Computed values

[ωB97M-V//ωB97X-D3(BJ)] gas-phase dissociation Ru(PhEt)(dmbd)⁺ → Ru(PhEt)⁺ + dmbd, PhEt: ethylbenzene, dmbd: 2,3-dimethylbutadiene (remark: not checked against measurements): dissociation energy at 0 K = 3.50 eV
[r2SCAN-D4/SMD//B3LYP-D4] the aqueous cleavage of the Si-N bond of SiF3-NHSiH3 (a cluster model of silicon nitride) by water (helped by F⁻), 3 further explicit waters, etchant at 1 mol/L, an alternative to the lowest path found, associative path (remark: this method missed its lab check; ωB97M-V's Si-N barriers are far below those from measured etch rates): Gibbs free energy of activation ΔG‡ at 25 °C for the greatest climb from the reactants or any previously reached minimum = 22.8 kJ/mol
[PBEsol on HSE06 geometries] diamond cubic Si (Fd-3m, #227), Ti_i defect, charge +2, spin 1, about C3v symmetry, nucleus: Si with 4 Si at 2.35 to 2.36 Å, 5.95 Å from the atom with the most spin, mean of 3 alike (remark: the isotropic part lacks core polarization): isotropic ²⁹Si hyperfine parameter A_iso = -5.72 MHz, axial spin-dipolar term b of the ²⁹Si A-tensor (A∥ = a_iso + 2b) = -0.32 MHz
[DFT (PBEsol)] Ba3Ti2O7 in the Ruddlesden-Popper structure, stress-free, space group Fmm2, the ideal Ruddlesden-Popper cell's axes a ≤ b, single domain at 0 K and fixed strain (remark: the same calculation in r2SCAN+rVV10 missed its lab check; functionals disagree on how polar it is; seems to include a switch that may be irreversible; the cell is polar, so this may be a frozen ferroelectric's response): large-signal ε_r (E ∥ b, ±1 MV/cm) = 213, field-induced polarization at 1 MV/cm along the b axis, for the stiffer field polarity = 4.70 μC/cm², stored energy density ∫E dP from 0 to 1 MV/cm along b, on the stiffer side of the P–E curve = 2.15 J/cm³, change in polarization on applying 1 MV/cm along the softer of the ±b directions = 32.81 μC/cm², dielectric energy density at 1 MV/cm applied in the more easily polarised sense of the b axis = 3.01 J/cm³
[r2SCAN+rVV10 with PBEsol's Born charges and ε∞] Sr-site-substituted SrTiO3 in the perovskite structure (7 Ca per 8 f.u.), one quasi-random cell, stress-free, space group Pm, pseudocubic axes a ≤ b ≤ c, single domain at 0 K and fixed strain (remark: this method missed its lab check; functionals disagree on how polar it is; seems to include a switch that may be irreversible; the cell is polar, so this may be a frozen ferroelectric's response; omits the quantum motion that keeps real SrTiO3 non-polar): large-signal ε_r (E ∥ b, ±1 MV/cm) = 209, field-induced polarization at 1 MV/cm along the b axis, for the stiffer field polarity = 14.78 μC/cm², stored energy density ∫E dP from 0 to 1 MV/cm along b, on the stiffer side of the P–E curve = 5.11 J/cm³, change in polarization on applying 1 MV/cm along the softer of the ±b directions = 22.09 μC/cm², dielectric energy density at 1 MV/cm applied in the more easily polarised sense of the b axis = 6.42 J/cm³
[ωB97M-V//r2SCAN+rVV10] amorphous SiO2 with 4.1 OH/nm², reaction O-H* + RuO4 → O-RuO3(OH)* at a full inhibitor layer of methanesulfonic acid (bound by MeSO3H + OH* → CH3SO3* + H2O; 3.4 per nm²), less one molecule per cell,, surface cell area 1.45 nm² (remark: not checked against measurements; one patch of a glass that a learned potential made; the slab has a lower form): E_TS − E(separated reactants) = 1.08 eV, ΔE‡ (from the adsorbed state) = 1.66 eV, inhibitor-induced shift in transition-state energy (inhibited minus uninhibited surface, each at its best site) = 0.11 eV
[PBE0-D3(BJ)/SMD//B3LYP-D4] the aqueous cleavage of the Si-O bond of Si(OH)2-O in the ring Si(OH)2O(SiH2O)4 (a cluster model of SiO2) by HF, 3 further explicit waters, etchant at 1 mol/L, associative path (remark: this method missed its lab check): Gibbs free energy of the reactant complex relative to the separated reactants at 25 °C = 8.9 kJ/mol, free energy of TS1 (Si–F formation with H transfer) relative to the isolated reactants at 25 °C = 50.8 kJ/mol, ΔG_IM relative to the sum of the isolated reactants (adduct intermediate, T = 25 °C) = 37.6 kJ/mol, Gibbs free energy of TS2 (Si–O bond cleavage with H transfer) relative to the separated reactants at 25 °C = 42.4 kJ/mol, free energy of the product complex with respect to the isolated reactants at 25 °C = 8.9 kJ/mol
[DFT (PBEsol)] Co (P63/mmc), cleavage through a sheet of Cu on Co sites in the (0001) plane, 4.78 Cu per nm² or 1 per 4 primitive cells of the plane, neutral cell, cut between atomic planes 1.98 Å apart (remark: not checked against measurements): Griffith work of fracture after relaxation (both fracture surfaces together) = 4.75 J m⁻²
[optB88-vdW//rev-vdW-DF2] MoBr4 adsorbed on Mo(110) already carrying 5.3 I adatoms per square nanometre, supercell area of 1.12 nm² (remark: the same calculation in rev-vdW-DF2 missed its lab check on clean surfaces; the layer rearranges into a higher form than its reference, and a lower one may exist): adsorption energy E_ads (negative = bound) = -2.97 eV
[DD-r2SCAN] 4H-SiC (P63mc), Ru on Si's site, in its lowest form at each charge (remark: not checked against measurements): V_rel (q = -1, E_F = VBM) = 6.3 Å^3, charge-state -1 relaxation volume, Fermi level pinned to the conduction band edge = 5.8 Å^3, biaxial strain coefficient of the formation energy ((001) plane, tensile strain positive) in charge state -1, Fermi energy at the valence-band maximum = -84 meV/%, strain sensitivity of the charged-state formation energy at the VBM, q = -1, uniaxial tensile stress along [100], signed per unit tensile strain = -33 meV/%
[HSE06 on r2SCAN geometries] non-crystalline InGaZnO4 formed by cooling at 3 kelvin per picosecond, Zn atom (bonded to 4 O; 2.87 Å from the defect) at an O vacancy holding two H (charge 0; as two H on metals; the missing O was bonded to 2 In, 1 Ga and 1 Zn; nearest metals Ga at 1.7 Å, Zn at 2.0 Å, In at 2.2 Å, In at 2.6 Å and Zn at 3.3 Å) (remark: such values missed their lab check; a learned potential made the glass): C_Q(⁶⁷Zn) = 17.7 MHz
[RPBE//rev-vdW-DF2] SiClI3* on Si-terminated HfSi(210) (cell axes b < c < a) (remark: the same calculation in rev-vdW-DF2 missed its lab check on binding energies; an adsorbate has partly split; a pose with a barely broken bond is lower; some starts fell apart, so it may be short-lived): harmonic ΔG_ads at 200 °C, 10 Pa = 0.28 eV, harmonic ΔG_ads at 300 °C, 10 Pa = 0.54 eV, harmonic ΔG_ads at 400 °C, 10 Pa = 0.80 eV
[r2SCAN+rVV10] lone Pd atom on a substrate-free pristine 1H-MoTe2 single layer, saddle-point geometry for through-sheet diffusion: energy required to deform the sheet = 1.90 eV
[ωB97M-V//ωB97X-D3(BJ)] the gas-phase dissociative electron attachment e⁻ + PH2(SH) → PH(SH)⁻ + H (remark: not checked against measurements): 0 K thermochemical threshold energy = 1.88 eV
[r2SCAN meta-GGA] AuAl (P21/m, #11), C_i defect, unit cell angle β = 92° (remark: may depend on the cell's size): ΔV_rel, 240-site supercell = 10.8 Å^3, nearest defect atom–Al distance = 1.96 Å, Q_Bader(C), defect atom = -2.30 e
[CCSD(T)//PBE0-D3(BJ)] gas-phase reaction PH2(OiPr) → PH + iPrOH (remark: not checked against measurements): ΔrH(298 K) = 211.0 kJ/mol
[PBEsol on r2SCAN geometries] ZnSe (F-43m, #216), twinned slab bounded by two (111) twin boundaries three interplanar spacings apart, upper and lower faces combined (remark: not checked against measurements): fault energy per unit area = 18.9 mJ/m²
[ωB97M-V//r2SCAN+rVV10] amorphous HfO2 with 6.7 OH/nm², reaction HfCl4 → HfCl3* + Cl* at a full inhibitor layer of 3-hexyne (bound by hexyne + H* → C6H11*; 2.5 per nm²), surface cell area 1.19 nm² (remark: not checked against measurements; includes a rearrangement of the surface; one patch of a glass that a learned potential made): reaction energy from the separated reactants to the adsorbed products = -1.46 eV
[r2SCAN+rVV10//rev-vdW-DF2] CH3OH* + Cl* → CH3O* + HCl* on Ru(0001) (remark: not checked against measurements): reaction energy for separately adsorbed reactants and products = 1.42 eV
[ωB97X-D3(BJ)] transition state of the gas-phase protolysis Cu(acac)2 + N2H4 → Cu(NH2NH)(acac) + Hacac, doublet path; Hacac: acetylacetone (enol), acac: acetylacetonate: r(Cu–O) for the bond being broken = 2.32 Å, breaking-bond Cu-O MBO = 0.13, r(H–N) for the bond being broken = 1.38 Å, breaking-bond H-N MBO = 0.35, forming Cu–N bond length = 1.94 Å, Mayer bond order (MBO) of the Cu–N bond being formed = 1.06
[scalar-relativistic r2SCAN] isolated K⁰–Re⁰ atom pair, lowest-energy electronic state found: energy of the highest occupied orbital at an internuclear distance of 2.2 Å = -3.13 eV, energy of the highest occupied orbital at an internuclear distance of 2.4 Å = -2.78 eV, energy of the highest occupied orbital at an internuclear distance of 2.6 Å = -2.46 eV, energy of the highest occupied orbital at an internuclear distance of 2.8 Å = -2.21 eV
[B2GP-PLYP-D3(BJ)//ωB97X-D3(BJ)] gaseous ZrEtCl, name: chloro(ethyl)zirconium (remark: not checked against measurements; a ground state's spin is unsure): ionization energy without geometry relaxation = 6.45 eV, adiabatic ionisation potential (AIP) = 6.29 eV
[r2SCAN with HSE06 band edges] MgO (Fm-3m, #225), C_Mg defect (remark: the host's gap may be too narrow): charge-state transition level (2+/+) referenced to the VBM = 2.86 eV, charge-state transition level (2+/+) under the CBM = 3.68 eV, charge-state transition level (+/0) referenced to the VBM = 3.85 eV, donor ionization energy (+/0) = 2.69 eV, charge-state transition level (0/2−) referenced to the VBM = 4.80 eV, charge-state transition level (0/2−) under the CBM = 1.74 eV
[r2SCAN meta-GGA] a-In-Ga-Zn-O (In:Ga:Zn = 4:2:3) containing an Cl_i defect, at a site where it rests at charge -1 as a chloride ion, with Cl bonded to Zn at 2.62 Å, In at 2.67 Å, Zn at 2.76 Å, In at 2.81 Å, In at 2.97 Å, Fermi level at the conduction band minimum, against ½Cl2 (remark: a learned potential made the glass; not checked against measurements; one site in one model): formation energy at charge -1 = -1.36 eV